First-principles data

compound	space group	method	result
ordered BeGeSb0.5P1.5	No. 5	BSE on r2SCAN	X-ray linear dichroism (XLD) at the beryllium K edge 1.48 Mb; Bethe-Salpeter exciton binding energy E_b of the first Be 1s absorption peak -2.7 eV
LiCa4In3	Im-3m	r2SCAN	ΔH_f -0.49 eV per atom
ordered Zr0.25Ti0.75As	No. 156	PBEsol	electron-phonon-coupling-weighted log-average phonon energy 20.7 meV; λ × mean-squared phonon energy 108 meV²
W3Si4	I4/mmm	phonons alone in PBEsol, at 300 K	electron mean free path at 300 K 20.2 nm
β-BiTaO4(1-20) slab	-	r2SCAN	surface energy 0.81 J/m2
pyrochlore Lu2V2O7	-	Boltzmann equation in r2SCAN+U	mean fractional linewidth ⟨Γ/ω⟩ at T = 300 K from the r2SCAN+U phonon Boltzmann equation 12.9 %
Ti3CN2	Immm	r2SCAN	ΔH_f -1.66 eV per atom
LaRh3Sb2	No. 12	r2SCAN	density ρ 9.52 g/cm3; ΔE vs. competing phases -28 meV/atom; atomization energy per atom 5.05 eV per atom; density of states at the Fermi level 0.31 per eV per atom